## surface of amorphous HfO₂, initially bare, with 0.8 HBr per nm² added, recoil ejection of OH from the surface, individual trajectory after a 8.44 eV surface-normal kick toward the vacuum on OH as a whole, linked to the slab by 2 O–Hf bonds, its O located 1.17 Å below the uppermost atom, 1.19 nm² cell at 0 K
r²SCAN molecular dynamics results
remark: a learned potential made the glass
kinetic energy of OH along the surface normal at t = 5.62 fs: 7.38 eV
kinetic energy of OH along the surface normal at t = 11.84 fs: 5.54 eV
kinetic energy of OH along the surface normal at t = 17.74 fs: 4.12 eV
kinetic energy of OH along the surface normal at t = 25.74 fs: 2.83 eV
kinetic energy of OH along the surface normal at t = 36.02 fs: 1.81 eV
kinetic energy of OH along the surface normal at t = 47.8 fs: 1.24 eV